DFT results

Task: estimate the r²SCAN result for the erbium hafnium zinc silicide ErHfZnSi₂ [C2/m].
Answer: volume 17.9 Å³ per atom

Q: What does r2SCAN+rVV10 give for KP₃I₄ [P1̄]?
A: The formation energy is -0.42 eV per atom.